[PW91] Sc2Ni2Sn (space group P4/mbm), (100) surface, 7.1 Å thick layer (remark: doubtful: it includes the strain energy of another functional's geometry): γ_surf = 1.6 J/m²